Calculated properties

NbNi6Ga (space group P4/mmm) by r²SCAN -> calculated VBM–CBM gap 0.00 eV
delafossite copper aluminum dioxide (space group R3̄m, no. 166) by r²SCAN-L -> calculated VBM–CBM gap 2.10 eV
Cu4TiS4 (space group I-42m) by HISS -> calculated VBM–CBM gap 2.76 eV
AlB₂PAs₂ (space group Imm2, no. 44), +3.6% uniaxial strain along [010], other dimensions held by TASK -> calculated VBM–CBM gap 1.23 eV
NiPtRu₂ (space group Cmmm, no. 65), +2.4% biaxial strain in the (100) plane by PBEsol -> calculated VBM–CBM gap 0.00 eV
Sn3Ge5 (space group Pmm2) by SCAN -> calculated VBM–CBM gap 0.00 eV
YTi2N3 (space group I4/mmm), at 1.5 GPa by PBEsol -> calculated VBM–CBM gap 0.00 eV
AgCs₂Sb (space group Cmcm, no. 63) by r²SCAN -> calculated VBM–CBM gap 1.45 eV